Calculated properties

Q: What does DFT-r2SCAN give for an O atom (bonded to 1 In, 1 Ga and 1 Zn; 2.89 Å from the defect) at an O vacancy (charge +2; the missing O was bonded to 1 In, 1 Ga and 2 Zn; nearest metals Zn at 2.2 Å, In at 2.5 Å, Ga at 2.7 Å, Zn at 3.0 Å and In at 3.5 Å) in a-InGaZnO4 cooled at a rate of 3 × 10¹² K/s (remark: such values missed their lab check; a learned potential made the glass; includes a lasting rearrangement of the glass; the sign means little, as η is near 1)?
A: The oxygen-17 quadrupolar coupling C_Q is 5.13 MHz and the quadrupolar asymmetry parameter ηQ is 0.93.